Within DFT (r2SCAN), MnPd₄Al₅ (P4/mmm) is found to have a mean Bader charge on manganese atoms of -0.46 e, a mean Bader charge on palladium atoms of -1.82 e and a mean Bader charge on aluminum atoms of 1.55 e.
Within DFT (r2SCAN), Al₂GeO (I4̄2d) is found to have an Al–O nearest-neighbor distance of 1.96 Å and an Al–Ge nearest-neighbor distance of 2.44 Å.